Computed values

r²SCAN+rVV10 run on P-1 HfZrO4(001) [baddeleyite (001)] on Pnma Sr2Sn(100) finished: separation work = 1.03 J m-2, minimum distance across the interface d_min = 2.38 Å, potential step due to the interface dipole = 1.30 eV